Simulation summary

HISS predicts that the (110) LiTaIrAl surface in No. 216 (10.8 Å thick layer) has a computed band gap of 0.0 eV.
HSEsol predicts that the (100) surface of V5Ir in Cmmm (8.5 Å film) has a computed band gap of 0.0 eV.
MS-PBEl gives Ba₂P in No. 227 a computed band gap of 0.0 eV.
r²SCAN+rVV10+SOC predicts that a sheet of La2PbI2 in R-3m (1 layer) has a computed band gap of 0.2 eV.
HSE06 gives the (100) YGe surface in No. 62 (11.8 Å thick layer) a computed band gap of 0.0 eV. In the lab, bulk YGe (Cmcm) shows a band gap of 0 eV (metallic, no gap).
MS1 predicts that PdPt₃Ni₆ in No. 6 has a computed band gap of 0.0 eV.
HSE06 gives the (10-11) Pt₂B surface in No. 194 (4.9 Å thick layer) a computed band gap of 0.0 eV.
HSE03 predicts that CoNiSi in Pnma has a computed band gap of 0.0 eV.
PBEsol gives TlCuHfS₃ in No. 63 a computed band gap of 0.7 eV.
HSE06 predicts that the (010) V₉Cu surface in No. 65 (7.9 Å thick layer) has a computed band gap of 0.0 eV.
HISS+SOC predicts that Ge2SbTe2Se in Pm has a computed band gap of 0.0 eV.
vdW-DF-cx gives the (100) AgZn₂AlSe₄ surface in No. 121 (8.6 Å thick layer) a computed band gap of 1.1 eV.